compound & system & theory & remark & reaction enthalpy at 298 K [eV] \\
\hline
the reaction Ni(EtCp)2(g) + 2 SiH2Cl2(g) → NiSi2(s) + 2 cyclo[C(CHCH3)CHCHCHCH](g) + H2(g) + 4 HCl(g) & - & ωB97M-V with measured sublimation enthalpies and rev-vdW-DF2's formation energy of the solid & this method missed its lab check & 3.41 \\
overall reaction Ni(CH$_2$CHCH$_2$)$_2$ (g) + 7H$_2$ (g) → Ni (s) + 6CH$_4$ (g) & - & ωB97M-V with measured sublimation enthalpies & this method missed its lab check & -7.55 \\
reaction Rh(EtCp)(chd)(g) + 69/2 O3(g) → Rh(s) + 13 CO2(g) + 69/2 O2(g) + 17/2 H2O(g) & chd: 1,3-cyclohexadiene & CCSD(T) with measured sublimation enthalpies & - & -129.67 \\
reaction 2 Ni(acac)2(g) + 7 Al(C2H5)3(g) → Ni2Al3(s) + 4 Al(C2H5)2(acac)(g) + 13 C2H4(g) + 13/2 H2(g) & acac: acetylacetonate & ωB97M-V with measured sublimation enthalpies and rev-vdW-DF2's formation energy of the solid & this method missed its lab check & -2.17 \\
reaction TiCpCl3(g) + 7 SiH3Cl(g) → TiSi2(s) + CpH(g) + 5 SiCl2(g) + 10 H2(g) & - & ωB97M-V with measured sublimation enthalpies and rev-vdW-DF2's formation energy of the solid & this method missed its lab check & 6.56 \\
reaction 3 MoO2Br2(g) + 2 Si2H6(g) → Mo(s) + 2 MoOBr3(g) + 4 SiO(g) + 6 H2(g) & - & CCSD(T) with measured sublimation enthalpies & - & 3.92 \\
overall reaction W(C$_6$H$_6$)$_2$(g) + 18 CH$_3$CH(CH$_3$)OH(g) → W(s) + 18 CH$_3$C(CH$_3$)O(g) + 12 CH$_4$(g) & - & ωB97M(2) with measured sublimation enthalpies & the same calculation in ωB97M-V missed its lab check & -2.27 \\
reaction Co(Me-amd)2(g) + 2/3 Si3H8(g) → CoSi2(s) + 2 CH3CHNCH3(g) + 2 HCN(g) + 11/3 H2(g) & Me-amd: N,N'-dimethylacetamidinate & ωB97M-V with measured sublimation enthalpies and rev-vdW-DF2's formation energy of the solid & this method missed its lab check & 0.11 \\
reaction Ru(C6H6)(tmm)(g) + 4 CH3CH(CH3)OH(g) → Ru(s) + 4 CH3C(CH2)OH(g) + 5 C2H4(g) & tmm: trimethylenemethane & ωB97M(2) with measured sublimation enthalpies & the same calculation in ωB97M-V missed its lab check & 4.74 \\
reaction 1/2 [Cu(iPr-amd)]2(g) + 1/2 N2O(g) → Cu(s) + CH3CH(CH3)NC(CH3)NC(CH3)CH3(g) + 1/2 N2(g) + 1/2 H2O(g) & iPr-amd: N,N'-diisopropylacetamidinate & ωB97M-V with measured sublimation enthalpies & this method missed its lab check & -1.22 \\
reaction Mo(C6H6)2(g) + 2 SiH3N(CH3)2(g) → MoSi2(s) + C6H6(g) + 2 CH3NCH2(g) + 3 C2H2(g) + 4 H2(g) & - & CCSD(T) with measured sublimation enthalpies and rev-vdW-DF2's formation energy of the solid & - & 5.36 \\